r2SCAN+rVV10 run on TiFeI6 (R3), sheet, 2 layers finished: VBM depth below vacuum = 5.5 eV
HSE03 run on rhombohedral ordered NaCl₀.₅Br₀.₅ (R3̄m, no. 166), (101̄0) surface plane, slab thickness = 10.8 Å finished: VBM depth below vacuum = 6.1 eV
PBE run on CdHgSSe (R3m), (11-20) surface, 6.4 Å film finished: VBM depth below vacuum = 5.6 eV
LDA run on TaNbWSe4S2 (Cm), sheet, 2 layers (remark: doubtful) finished: VBM depth below vacuum = 5.9 eV
PBEsol run on rhombohedral In₂Ga₃PAs₄ (R3m, no. 160), (112̄0) surface plane, slab thickness = 6.1 Å finished: VBM depth below vacuum = 5.0 eV
PBE run on trigonal Si₂CGe (P3m1, no. 156), (112̄0) surface plane, slab thickness = 3.4 Å finished: VBM depth below vacuum = 4.8 eV
r²SCAN run on tetragonal ZrO₂, (100) surface plane, slab thickness = 5.4 Å finished: VBM depth below vacuum = 5.2 eV
LDA run on 3R-MoSSe (R3m), sheet, 1 layer (remark: doubtful) finished: VBM depth below vacuum = 6.3 eV
PBE run on Rb5H4Cl (I4/mmm), (001) surface, 6.2 Å film finished: VBM depth below vacuum = 3.6 eV
PBE run on zinc-blende GaAs (F-43m), (110) surface, 18.3 Å film finished: VBM depth below vacuum = 4.9 eV [measured: ionisation energy = 5.5 eV (zinc blende, single crystal, (110) face, cleaved in UHV)]
PBE+D3 run on monoclinic Sb₂S₃ (C2/m, no. 12), free-standing 2D crystal, 1-layer-thick film finished: VBM depth below vacuum = 6.0 eV
HSE06 run on PtS2 (P-3m1), sheet, 3 layers finished: VBM depth below vacuum = 5.8 eV
r2SCAN+rVV10 run on alpha-TiCl₃, free-standing 2D crystal, 1-layer-thick film finished: VBM depth below vacuum = 5.6 eV
LDA run on hexagonal MoTe₂, free-standing 2D crystal, 1-layer-thick film finished: VBM depth below vacuum = 5.1 eV [measured: MoTe2 (P63/mmc): ionisation energy = 4.9 eV ((0001) face, photoemission)]
PBE run on baddeleyite-type HfO₂, (010) surface plane, slab thickness = 10.3 Å finished: VBM depth below vacuum = 3.6 eV
optB88-vdW run on RbPb2AsBr2 (P-6m2), (11-20) surface, 6.4 Å film finished: VBM depth below vacuum = 4.4 eV
PBE+D3(BJ) run on HfSnSe4 (C2/m), sheet, 1 layer finished: VBM depth below vacuum = 5.8 eV
HSE06 run on rock-salt LiH, (110) surface plane, slab thickness = 9.9 Å finished: VBM depth below vacuum = 4.9 eV
LDA run on trigonal Ga₃P₂As (P3m1, no. 156), (112̄0) surface plane, slab thickness = 7.8 Å finished: VBM depth below vacuum = 5.3 eV
PBE run on ZrTiO4 (I-4m2), (100) surface, 5.9 Å film finished: VBM depth below vacuum = 6.6 eV
r²SCAN run on TiRuTe (F-43m), (110) surface, 10.7 Å film finished: VBM depth below vacuum = 4.1 eV
HSE06 run on rhombohedral Bi₂Te₂Se (R3̄m, no. 166), free-standing 2D crystal, 1-layer-thick film finished: VBM depth below vacuum = 5.7 eV
LDA run on trigonal BaMg₂Sb₂ (P3̄m1, no. 164), (101̄1) surface plane, slab thickness = 14.9 Å finished: VBM depth below vacuum = 4.6 eV
AM05 run on CuPt-ordered InAlP2 (R3m), (11-20) surface, 6.0 Å film finished: VBM depth below vacuum = 5.2 eV